Computed values

r²SCAN predicts that an O vacancy holding one H in amorphous In-Zn oxide (In:Zn = 1:5) (charge 0, with H bonded to Zn at 1.67 Å, In at 2.22 Å, and 2.82 Å from the nearest O) (remark: a learned potential made the glass) has a H Bader charge of -0.45 e.

r2SCAN+rVV10 predicts that the reaction HfCp(NMe2)3 → Hf(C5H5)(NMe2)2* + NMe2* (HfCp(NMe2)3 = (cyclopentadienyl)tris(dimethylamido)hafnium) at a full inhibitor layer of ethanethiol (bound by EtSH → C2H5S* + ½ H2; 6.1 per nm²), less one molecule per cell, on clean copper (111) surface (1.48 nm² periodic slab model) (remark: not checked against measurements; a surface atom is drawn up, over an unknown barrier; from a constrained structure, not a true saddle) has a transition-state energy relative to the separated reactants of 2.09 eV, a transition-state energy relative to the adsorbed state of 2.87 eV and a shift of the transition-state energy by the inhibitor, inhibited less uninhibited surface, each at its best site of 2.86 eV.

optB88-vdW//rev-vdW-DF2 gives CH3CHCHC on Al-terminated γ-TiAl(110) (remark: the same calculation in rev-vdW-DF2 missed its lab check) a ΔE_form (ref. CH4(g) and H2(g)) of 3.47 eV.

optB88-vdW//rev-vdW-DF2 gives Si2H6 adsorbed on the Si-terminated (10-11) surface of hexagonal MoSi2 (remark: the same calculation in rev-vdW-DF2 missed its lab check) an Ead (negative = bound) of -0.46 eV and a ΔE_form (ref. SiH4(g) and H2(g)) of -0.33 eV.